DFT results

Calculations on the recoil ejection of F from the surface of F-substituted H:Si(100)-(2×1) (3.4 F/nm² replacing H, originally one H per dimer atom) (1.18 nm² slab at 0 K, outermost F launched along the outward normal, 1 bond to substrate Si) with r2SCAN+rVV10 on r2SCAN geometries (remark: the same calculation in r2SCAN missed its lab check on differences between elements' cohesive energies) yield a frozen-atom removal energy (to take neutral F far away with every atom frozen) of 5.84 eV.